Calculated properties

formula & symmetry & system & theory & remark & E_f [eV] \\
\hline
SnGeSi4N8 & R3m & neutral N vacancy (next to 3 Si and 1 Sn), 28-atom cell, from the pure elements & GGA-PBE & - & 2.65 \\
zinc germanium dinitride (ZnGeN2) & R3m, No. 160 & neutral nitrogen vacancy (VN) (next to 1 Ge and 3 Zn), 28-atom supercell, elemental reference states & GGA-PBEsol & - & 1.07 \\
NiCuAl & P3m1, No. 156 & neutral copper vacancy (VCu), 27-atom supercell, elemental reference states & PET-OMat-S (machine-learned potential) & - & 1.20 \\
Mg2Sc & P63/mmc & neutral Sc vacancy, 24-atom cell, Mg-rich & GGA-PBEsol & - & 1.80 \\
ZrSSe & P3m1, No. 156 & neutral antisite sulfur on the selenium sublattice (SSe), 27-atom supercell, elemental reference states & PW91 & doubtful: it includes the strain energy of another functional's geometry & -0.36 \\
Mg3Cu3As4 & P-43m, No. 215 & neutral antisite magnesium on the copper sublattice (MgCu), 40-atom supercell, elemental reference states & DFT-LDA & doubtful: it includes the strain energy of another functional's geometry & -0.85 \\
ThCr2Si2-type BaPd2As2 & - & neutral arsenic vacancy (VAs), 25-atom supercell, elemental reference states & MACE-MPA-0 (machine-learned potential) & - & 1.12 \\
MoSTe & P-3m1, No. 164 & neutral antisite molybdenum on the tellurium sublattice (MoTe), biaxial ε_∥ = +3%, (0001) plane in the ordered lattice's basis, cell size 24 atoms, μ_i at pure-element values & rev-vdW-DF2 & - & 4.20 \\
Zr2NbMoN4 & Pmm2, No. 25 & neutral antisite zirconium on the niobium sublattice (ZrNb), 32-atom supercell, elemental reference states & r²SCAN & - & -1.25 \\
As2Se3 & - & neutral Se-on-As antisite (6-fold site) in a sheet, 30-atom cell, Se-rich & r²SCAN & doubtful: it includes the strain energy of another functional's geometry & 1.42 \\
Ta5As4 & I4/m, No. 87 & neutral arsenic vacancy (VAs), in the arsenic-rich limit, using a cell of 27 atoms & PET-MAD-S 1.6 (machine-learned potential) & - & 3.54 \\
Cd3SSe2 & Cm, No. 8 & neutral sulfur vacancy (VS) (site 1 of 2), 36-atom supercell, elemental reference states & MACE-MPA-0+D3(BJ) (machine-learned potential) & - & 2.82 \\
Mg2SeTe & Pmn2_1, No. 31 & neutral antisite selenium on the tellurium sublattice (SeTe), 32-atom supercell, elemental reference states & PET-MAD-S 1.6 (machine-learned potential) & - & -0.79 \\
Si7Ge & Cm, No. 8 & neutral germanium vacancy (VGe), in the silicon-rich limit, using a cell of 32 atoms & PET-MAD-S 1.6 (machine-learned potential) & - & 3.55 \\
CdZnSSe & R3m & neutral Cd vacancy, 28-atom cell, from the pure elements & AM05 & doubtful: it includes the strain energy of another functional's geometry & 3.57 \\
hafnium(IV) carbide (HfC) & P6_3mc, No. 186 & neutral hafnium vacancy (VHf) (site 1 of 2), in the carbon-rich limit, using a cell of 32 atoms & GGA-PBE & - & 7.85 \\
Ga4Al2P3As3 & P3m1, No. 156 & neutral antisite phosphorus on the arsenic sublattice (PAs) (site 3 of 3), 36-atom supercell, elemental reference states & MACE-MPA-0 (machine-learned potential) & - & -0.26 \\
InGa2PAs2 & Imm2 & neutral Ga-on-P antisite, 30-atom cell, from the pure elements & GGA-PBEsol & - & 2.03 \\
WVSe4 & P-6m2, No. 187 & neutral antisite vanadium on the tungsten sublattice, 24-atom supercell, elemental reference states & PBE+D3(BJ) & - & -0.22 \\
InAlO3 & R3c, No. 161 & neutral antisite aluminum on the indium sublattice (AlIn), 40-atom supercell, elemental reference states & GGA-PBE & - & -3.11 \\
InPS4 & I-4, No. 82 & neutral indium vacancy (VIn), 30-atom supercell, elemental reference states & MACE-MPA-0 (machine-learned potential) & - & 3.70 \\
PbBr2 & P3m1 & neutral Br-on-Pb antisite (site 2 of 3), 36-atom cell, Br-rich & r2SCAN+rVV10 & - & 0.01 \\
TiSnS3Se & P3m1, No. 156 & neutral antisite titanium on the tin sublattice (TiSn), referenced to the elemental phases, 24 atoms per supercell, biaxial ε_∥ = +1.6% in (0001) & PBE+rVV10L & doubtful: it includes the strain energy of another functional's geometry & -2.14 \\
bct elemental tin & I4/mmm, No. 139 & neutral carbon in an interstitial position (C_i), 32-atom supercell, elemental reference states & GGA-PBEsol & - & 2.52 \\
BaSnF4 & P4/nmm & neutral Sn vacancy, 24-atom cell, from the pure elements & SevenNet-0 (machine-learned potential) & doubtful: it includes the strain energy of another functional's geometry & 1.65 \\
niobium diarsenide (NbAs2) & I4/mmm, No. 139 & neutral antisite arsenic on the niobium sublattice (AsNb), in the niobium-rich limit, using a cell of 27 atoms & r²SCAN & doubtful: it includes the strain energy of another functional's geometry & 4.55 \\
SnSiC2 & P6_3mc, No. 186 & neutral tin vacancy (VSn), 32-atom supercell, elemental reference states & WC & doubtful: it includes the strain energy of another functional's geometry & 5.26 \\
HfTe2 & P-3m1 & neutral Hf vacancy, 27-atom cell, Hf-rich & PBE+D3(BJ) & - & 4.12 \\
RbTlTe & Pnma, No. 62 & neutral antisite thallium on the rubidium sublattice (TlRb), 24-atom supercell, elemental reference states & r²SCAN & - & 1.55 \\
tungstic oxide (WO3) & P4/mmm, No. 123 & neutral tungsten vacancy (VW), 32-atom supercell at -1% equibiaxial strain parallel to (001), W-rich growth conditions & GGA-PBE & doubtful: it includes the strain energy of another functional's geometry & 16.31 \\
TiTaAl4 & Amm2, No. 38 & neutral hydrogen in an interstitial position (H_i), 36-atom supercell, elemental reference states & r²SCAN & doubtful: it includes the strain energy of another functional's geometry & 0.44 \\
TiNb2MoN4 & P2/m, No. 10 & neutral molybdenum vacancy (VMo), 32-atom supercell, elemental reference states & GGA-PBEsol & - & 2.23 \\